With LDA, we obtain for strontium hexafluorosilicate (Fm-3m, no. 225) an enthalpy of formation of -3.70 eV atom⁻¹.